Calculations on a substrate-free ZrO₂ film with a thickness of 6 cation layers, cut parallel to the (001) plane of the polar Pca21 crystal (polar axis c, with 1 × (3 O replaced by 2 N) on each face per 27 Å² cell, faces named by its polarization as cut) with r2SCAN+rVV10 (remark: not checked against measurements; the film left that phase as it relaxed, and what it became depends on the search) yield a mean bond length of N bound to 4 cations (inside the film) of 2.13 Å and a mean Bader charge of N bound to 4 cations (inside the film) of -1.68 e.